First-principles data

compound; space group; case; theory; remark; result; measured
PdP2; C2/c; -2.4% uniaxial strain along [001]; B3PW91; -; calculated band gap E_g 1.43 eV; unstrained PdP2 (C2/c): band gap = 0.65 eV
cesium sodium tantalum sulfide CsNa2TaS4; I-42m, #121; -; DFT-PBEsol; doubtful; reciprocal of the direction-averaged inverse hole effective mass 1.458 m₀; -
aluminum nickel phosphide AlNiP; P4/nmm, #129; -; SCAN; -; density of electronic states g(E) within roughly 0.2 eV on either side of the Fermi level 0.103 states/eV per atom; -
Ti4SiSn; C2/m; on the lattice of Ti4AlSn; HSE12s; -; density of electronic states g(E) within roughly 0.2 eV on either side of the Fermi level 0.638 states/eV per atom; -